Computed values

With HSE06 (partly with r2SCAN force constants) + T-matrix, we obtain for a substitutional N atom in diamond cubic silicon (q = -1, with off-site relaxation of the nitrogen atom) (remark: not checked against measurements; from a small supercell, whose images affect the defect strongly) a lowest resonant phonon-scattering frequency (sharp or broad, from the scattering phase shifts) of 3.0 THz.

Calculations on a C atom (bonded to 3 H and C; C-C 1.53 Å) of intact adsorbed ZnEt2 on (2×2)-O/Ru(0001) (0.25 ML, hcp hollow) (θ = 0.57 nm⁻²) with PBEsol ΔSCF on r2SCAN+rVV10 geometries (remark: its lab check passed, but had no case like this; at best metastable, as a reacted form is lower) yield a core-level C 1s binding energy (from the Fermi level, calibrated to one measured line) of 284.08 eV.

Calculations on the reaction Zr* + 4 F* + 4 Ga(NMe2)3(g) → Zr(NMe2)4(g) + 4 GaF(NMe2)2(g) at the added Zr atom (originally bonded to 6 F) on β-phase ZrF4(100) with a single added ZrF4 unit (1.54 nm² supercell) with ωB97M-V//r2SCAN+rVV10 (remark: r2SCAN+rVV10 missed its lab check on which materials etch) yield an overall reaction energy per atom removed of 4.18 eV.

Calculations on a Hf atom (bonded to 5 O at 2.02 to 2.19 Å, 1 F at 2.24 Å and 1 N at 2.70 Å; bonded to the added F; 2.7 Å into the amorphous HfO2 from the electrode's outer plane) at interstitial F (1.7 Å into the amorphous HfO2 from the electrode's outer plane) in a stack of TiN(001)/amorphous HfO2/TiN(001) with LAK ΔSCF on r2SCAN geometries (remark: atoms' shifts narrowly missed their lab check; one small model of the interface; the stack has a lower, rebuilt form; includes a wider rearrangement of the stack; atoms move off their sites; without the defect, a final state screened by an electron from the metal, up to 1 eV under the poorly screened one; a final state screened by an electron from the metal, up to 1 eV under the poorly screened one; the frozen core made Hf's shifts 21% too large in test molecules) yield a core-level Hf 4f binding-energy shift (relative to the same atom without the defect) of 1.24 eV.

Calculations on a single Sb adatom on Pt(111) with r2SCAN+rVV10 (remark: the program warned about an electronic state) yield a distance to the nearest Pt atom (at its lowest site) of 2.56 Å, a height above the clean surface's outermost atom (at its lowest site) of 2.02 Å, a Bader charge (at its lowest site) of 0.80 e, a magnitude of its Hirshfeld spin moment (at its lowest site) of 0.00 μB and an energy in the hcp hollow less that in the fcc hollow of 0.026 eV.

Calculations on an O atom (bonded to 2 In and 1 Ga at 1.85 to 2.11 Å) in amorphous In-Ga oxide (In:Ga = 2:1) (defect-free, quenched sample 4) with r2SCAN with semicore states (remark: such values missed their lab check; a learned potential made the glass) yield a quadrupole coupling C_Q of ¹⁷O of 4.28 MHz.

Calculations on the dissociation of adsorbed AlCl into adsorbed Al and adsorbed Cl on Al/Ru-terminated RuAl(110) with harmonic transition-state theory on r2SCAN+rVV10//rev-vdW-DF2 (remark: the same calculation in rev-vdW-DF2 missed its lab check on barriers; the slab's lower magnetic state isn't used) yield a log10 of the forward rate constant in s⁻¹ (200 °C) of 4.3, a log10 of the forward rate constant in s⁻¹ (300 °C) of 5.7, a log10 of the forward rate constant in s⁻¹ (400 °C) of 6.7, a log10 of the backward rate constant in s⁻¹ (300 °C, per site at unit coverages) of 9.4 and a log10 of the reaction probability per collision from the gas (300 °C) of 0.0.

Calculations on an ordered monolayer of the amine C18H39N (R-NH2 → RNH2*, R = octadecyl) on bare GaN(10-10) surface (grafting density 4.06 molecules/nm², 2 per simulation cell) with BEEF-vdW on rev-vdW-DF2 geometries (remark: this kind of calculation missed its lab check; such changes were mostly too negative; protons moved, so the layer isn't quite the equation's product) yield a change in work function on coating (the step in the vacuum level, with no band bending) of -1.59 eV.

With optB88-vdW//rev-vdW-DF2, we obtain for SiHCl3 adsorbed on Si-terminated NiSi2(111) precovered with 8.7 Cl per nm² (1.15 nm² cell) (remark: the same calculation in rev-vdW-DF2 missed its lab check on clean surfaces; the surface itself rearranges) an adsorption energy (negative if bound) of -0.47 eV and a change in adsorption energy from the clean surface (positive if weaker) of 0.03 eV.

Calculations on heavily doped AlP (F-43m) with 3.12% substitution of P by Te ([Te] = 7.6×10²⁰ cm⁻³) (periodic neutral impurities, r2SCAN lattice of the undoped host, spin-orbit coupling neglected) with LAK on r2SCAN geometries (remark: not checked against measurements) yield a band velocity relative to the undoped band's (corrected for the array's band folding, at the Fermi surface) of 1.02, a spectral weight kept by the unfolded band (at the Fermi surface) of 89 %, a share of the band on Te (at the Fermi surface) of 3.1 % and a share of the band on the replaced atom before doping (at the Fermi surface) of 1.4 %.

With LAK on r2SCAN geometries, we obtain for a Ga atom (bonded to 4 O; 3.33 Å from the defect) at an O vacancy holding two H (charge +2; as one H on metal and a hydroxyl; the missing O was bonded to 2 In and 1 Ga; nearest metals Ga at 1.9 Å, In at 2.3 Å, In at 2.4 Å, In at 3.4 Å and Ga at 3.5 Å) in non-crystalline In-Ga oxide of metal composition In:Ga = 1:2 (remark: such values missed their lab check; a learned potential made the glass; includes a lasting rearrangement of the glass) a quadrupole coupling C_Q of ⁷¹Ga of 3.2 MHz.

Calculations on CF2C(O)CC(CF2)O* on Al/Cu-terminated η2-CuAl(001), Miller indices in the b < c < a setting with r2SCAN+rVV10//rev-vdW-DF2 (remark: the same calculation in rev-vdW-DF2 missed its lab check) yield a formation energy (against H2O(g), CH4(g), HF(g) and H2(g)) of 9.24 eV.

Calculations on Re on Al's site in AlSb [F-43m] with r2SCAN+rVV10 with HSE06 band edges (remark: such peaks were too low in GaN) yield an emission peak if radiative (electron capture at charge +1) of 1.27 eV.

With DD-r2SCAN, we obtain for a Na dopant on a Mg site complexed with a Na dopant on a Mg site in periclase (magnesium oxide) (lowest-energy configuration for each charge state) (remark: the supercell may bias an open shell's anisotropy; not checked against measurements) a lowest principal value of the elastic dipole (positive if it expands the crystal) (charge -1, Fermi level at the valence band top) of 10.0 eV, a middle principal value of the elastic dipole (positive if it expands the crystal) (charge -1, Fermi level at the valence band top) of 13.5 eV and a highest principal value of the elastic dipole (positive if it expands the crystal) (charge -1, Fermi level at the valence band top) of 14.0 eV.

Calculations on an added Mg atom in a-Ru50Zr50 (initial guess: largest voids, structure relaxed, mean across sites) with r2SCAN (remark: this method missed its lab check; a learned potential made the glass; some hops end in hardly any well; single hops understate the barrier to diffusion) yield a barrier of the easiest single hop of 1.24 eV.

Calculations on the gas-phase conversion of SiH(CH3)3 to SiH(CH3)2(SCH3) via protonolysis by CH3SH with release of CH4 with ωB97X-D3(BJ) yield a Si-C distance (reacting bond in the first reactant) of 1.87 Å, a Si-C Mayer bond order (reacting bond in the first reactant) of 1.11, a Hirshfeld charge on the Si in the first reactant of 0.36 e, a H-S distance (reacting bond in the second reactant) of 1.34 Å and a H-S Mayer bond order (reacting bond in the second reactant) of 0.98.

Calculations on a Ga atom (with a share of the trapped electrons; neighbours O at 1.90, 1.90 and 1.94 Å; nearest metal Ga at 2.66 Å; 1.47 Å from the defect) at an O vacancy (charge 0; the missing O was bonded to 1 In and 2 Ga; nearest metals Ga at 1.5 Å, Ga at 1.7 Å, In at 2.2 Å, Ga at 3.5 Å and Ga at 3.6 Å) in amorphous In-Ga oxide (In:Ga = 1:5) with LAK ΔSCF on r2SCAN geometries (remark: not checked against measurements; a learned potential made the glass) yield a core-level Ga 2p binding-energy shift (relative to its element's mean in the defect-free film) of -0.39 eV.

Calculations on the reaction NH2* + H2S → SH* + NH3 (surface group's replacement) on amorphous Si2N2O with 1.7 NH2, 3.4 OH and 3.4 NH per nm² (cell area 1.18 nm²) with rev-vdW-DF2//r2SCAN+rVV10 (remark: not checked against measurements; one patch of a glass that a learned potential made) yield an adsorption energy before reaction (negative if bound) of -0.41 eV.

Calculations on MoO2(acac)2 adsorbed on Mo(321) precovered with 9.0 NH per nm² (1.67 nm² cell, acac: acetylacetonate) with RPBE//rev-vdW-DF2 (remark: the same calculation in rev-vdW-DF2 missed its lab check on clean surfaces; the layer rearranges into a higher form than its reference, and a lower one may exist; an adsorbed state may be short-lived; the search may have missed a lower arrangement of the layer; it binds differently on the clean surface) yield a change in adsorption energy from the clean surface (positive if weaker) of 2.84 eV.

Calculations on P-segregated Cu(001)/TiN(001) coincidence interface (0.83 nm² of interface per solute atom, surface cell ratio 13:9, relative rotation 33.7°, residual TiN strain 1.5% / 1.5%) with RPBE (remark: not checked against measurements; an idealized interface, with no sites tried inside the TiN) yield a segregation energy from a substitutional site in bulk Cu (negative if bound) (most stable site) of -0.89 eV.

With r2SCAN, we obtain for a Zn atom (bonded to 4 O; 2.40 Å from the defect) at interstitial H (charge +1; as a hydroxyl; nearest metals Zn at 2.3 Å, Zn at 2.4 Å, Zn at 2.5 Å, Ga at 2.6 Å and In at 2.9 Å) in amorphous InGaZnO4 quenched at 3 K/ps (remark: such values missed their lab check; a learned potential made the glass; includes a lasting rearrangement of the glass) a quadrupole coupling C_Q of ⁶⁷Zn of 16.8 MHz and a field-gradient asymmetry η of 0.67.

With LC-ωPBE-D3(BJ)/SMD//B3LYP-D4, we obtain for NH3-assisted hydrolysis of the Si–Ge bond in the SiGe cluster model SiH3-GeH3 in aqueous solution (1 M etchant, +3 explicit H2O, direct reaction, no adduct formed) (remark: this method missed its lab check) a Gibbs energy of the reactant complex relative to the separated reactants (25 °C) of 28.2 kJ/mol, a Gibbs energy of the first transition state relative to the separated reactants (Si-O forms, Si-Ge breaks and H transfer, 25 °C) of 74.4 kJ/mol, a Gibbs energy of the intermediate relative to the separated reactants (with the bond broken and a new group on the center, 25 °C) of 61.4 kJ/mol, a Gibbs energy of the second transition state relative to the separated reactants (H transfer, 25 °C) of 59.3 kJ/mol and a Gibbs energy of the product complex relative to the separated reactants (25 °C) of -33.8 kJ/mol.

With ωB97M-V//r2SCAN+rVV10, we obtain for GaMe3 adsorbed on fluorinated monoclinic ZrO2(001), with 7.5 bridging F per nm² (coverage 0.93 × 10¹⁴ cm⁻², molecular state) (remark: not checked against measurements) an adsorption energy (negative if bound) of -1.06 eV.

Calculations on an O atom (bonded to 3 Ga; 3.36 Å from the defect) at an O vacancy holding one H (charge -1; as H on metal; the missing O was bonded to 2 In and 2 Ga; nearest metals In at 1.6 Å, In at 2.1 Å, Ga at 2.2 Å, Ga at 2.3 Å and Zn at 3.4 Å) in a-InGaZnO (In:Ga:Zn = 2:3:1) with HSE06 on r2SCAN geometries (remark: such values missed their lab check; a learned potential made the glass; metals trap two of the electrons, and in HSE06 such forms are almost never as stable as charge +1) yield a quadrupole coupling C_Q of ¹⁷O of 4.00 MHz.